At the r²SCAN+rVV10 level, K2HfO3 (No. 193) shows a static dielectric constant of 18.1.

According to r²SCAN+D4, titanium(IV) oxysulfate (TiO(SO4)) (No. 36) has a static dielectric constant of 19.0.